{"formula": "the gas-phase reaction OsCp2 + NH3 → OsCp(NH2) + CpH", "xc": "r2SCAN-D4//PBE0-D3(BJ)", "remark": "not checked against measurements; the saddle lies below the separated products; the barrier from the reactants' complex may be much higher", "enthalpy of activation at 298 K (one step, relative to separated reactants) [kJ/mol]": 180.5}
{"formula": "gas-phase reaction Ge(dmamp)2 + HF → GeF(dmamp) + Hdmamp", "case": "dmamp: 1-dimethylamino-2-methyl-2-propoxo", "xc": "ωB97M(2)//PBE0-D3(BJ)", "remark": "not checked against measurements; the reactants first form a complex; the barrier from the reactants' complex may be much higher", "enthalpy of activation at 298 K (one step, relative to separated reactants) [kJ/mol]": 5.2}
{"formula": "gas-phase reaction TiCl3(NEt2) → TiHCl3 + EtN=CHMe", "xc": "CCSD(T)//PBE0-D3(BJ)", "remark": "not checked against measurements; the saddle lies below the separated products", "H_TS − H_reactants at 298 K, single step [kJ/mol]": 198.5}
{"formula": "gas-phase reaction SiH2I2 → SiHI + HI", "xc": "ωB97M-V", "remark": "not checked against measurements; the saddle lies below the separated products", "H_TS − H_reactants at 298 K, single step [kJ/mol]": 241.0, "single-step Gibbs free energy barrier at 298 K and 1 bar [kJ/mol]": 236, "single-step Gibbs free energy barrier at 500 K and 1 bar [kJ/mol]": 233, "single-step Gibbs free energy barrier at 700 K and 1 bar [kJ/mol]": 230, "one-step activation entropy at 298 K and 1 bar [J/(mol K)]": 16}
{"formula": "gas-phase reaction Si(nPr)Cl3 + HF → SiFCl3 + C3H8", "xc": "ωB97M(2)//PBE0-D3(BJ)", "remark": "not checked against measurements; the barrier from the reactants' complex may be much higher", "enthalpy of activation at 298 K (one step, relative to separated reactants) [kJ/mol]": 175.0}
{"formula": "gas-phase reaction HfCp2(OiPr)2 → HfCp2(OH)(OiPr) + propene", "xc": "PBE0-D3(BJ)", "remark": "not checked against measurements", "H_TS − H_reactants at 298 K, single step [kJ/mol]": 257.4, "one-step activation entropy at 298 K and 1 bar [J/(mol K)]": 11}
{"formula": "the gas-phase reaction Hf(MeCp)2Me(OMe) → Hf(MeCp)2HMe + HCHO", "xc": "ωB97M(2)//PBE0-D3(BJ)", "remark": "not checked against measurements", "H_TS − H_reactants at 298 K, single step [kJ/mol]": 236.8}
{"formula": "gas-phase reaction RuHBr2 → RuBr + HBr", "xc": "r2SCAN-D4//PBE0-D3(BJ)", "remark": "not checked against measurements; the saddle lies below the separated products", "H_TS − H_reactants at 298 K, single step [kJ/mol]": 163.6}